## SiO(ads) on Si-precovered Mo(110) with an Si areal density of 16.9 × 10^14 cm⁻², slab area 1.12 × 10⁻¹⁴ cm² per cell
rev-vdW-DF2 results
shortest interfacial O–Si bond, adsorbate O to surface Si: 1.68 Å
shortest Si_ads–Si_surf distance: 2.47 Å
length of the O–Si bond in the adsorbed state: 1.73 Å